First-principles data

compound, symmetry, theory, remark, heat of formation [eV atom⁻¹]
AlCr8, No. 139, r2SCAN-L, doubtful: it includes the strain energy of another functional's geometry, 0.03
BaHMgP, No. 129, SCAN+rVV10, -, -0.98
AcAs2Li3, No. 164, DFT-r2SCAN, -, -1.16
BaO8P2Te, No. 12, DFT-r2SCAN, -, -2.35